## rhombohedral dibismuth triselenide [R-3m], Ge substituting for Se, Wyckoff position 6c, coordinated by 3 Bi at an average distance of 2.85 Å
r2SCAN+rVV10 results
remark: this charge state isn't settled
dNN(Ge–Se) at q = +4: 2.45 Å
off-center displacement of Ge (charge state +4): 2.04 Å
dNN(Ge–Se) at q = +3: 2.55 Å
off-center displacement of Ge (charge state +3): 1.47 Å
dNN(Ge–Se) at q = 0: 2.56 Å
off-center displacement of Ge (charge state 0): 0.51 Å